Calculated properties

With optB88-vdW, we obtain for orthorhombic Zn₃PAs (space group Cmme) an average DOS within approximately ±0.2 eV of the Fermi level of 0.199 states/eV per atom.